Calculated properties

The [010] step on the (100) surface of Pt (space group Fm-3m) (unreconstructed, one layer high, from the vicinal (501) surface with terraces 9.8 Å wide) was studied in LDA on rescaled PBEsol geometries (remark: the same calculation in r2SCAN+rVV10 missed its lab check), where its formation energy per step-edge period equals 268 meV and its formation energy per unit length of step edge equals 68.7 meV/Å.